r2SCAN predicts that a free-standing 2.96 nm thick (111) film of Ta in Im-3m (31 atomic layers, 300 K, current along [10-1], by projection on atomic spheres) (remark: magnetic here, unlike the bulk, perhaps spuriously; functionals differ widely on its moments) has a share of the ballistic conductance carried by surface states (over 75% of their weight within 5 Å of the surface) of 0.0 %.